{"formula": "CuAl2", "sg": "I4/mcm", "case": "randomly placed Ta atoms on Al sites, 6.2 per 100 lattice sites, or 9% of the Al sites", "xc": "DFT (PBEsol)", "shortest Ta–Ta distance [Å]": 2.60, "d_min(Ta–Cu) [Å]": 2.61, "d_min(Ta–Al) [Å]": 2.60, "shortest Cu–Cu distance [Å]": 2.35, "d_min(Cu–Al) [Å]": 2.40, "shortest Al–Al distance [Å]": 2.60}